Computed values

At the PBEsol level, As2 Br1 I1 Zn4 (#82) shows a calculated band gap of 1.12 eV. According to rVV10, HgAlSF (P3m1) has a calculated band gap of 1.18 eV. According to rVV10, MnTeF (P3m1) (remark: not the ground state) has a calculated band gap of 0.00 eV. Experiment gives Be1 S1 (F-43m) a band gap of 5.5 eV. At the B1WC level, Be1 S1 (#136) shows a calculated band gap of 4.21 eV.